Q: What does r2SCAN give for shcherbinaite (vanadium pentoxide) (+3% (100) biaxial strain, out-of-plane dimension fixed)?
A: The mean distance to the closest neighbouring atom is 1.691 Å, the shortest V–neighbor distance in the first coordination shell is 1.571 Å and the d<sub>max</sub> from V to its first coordination shell is 2.084 Å.

Task: estimate the HISS result for HfNb<sub>2</sub> (space group Cmcm, orthorhombic).
Answer: calculated band gap E<sub>g</sub> 0.0 eV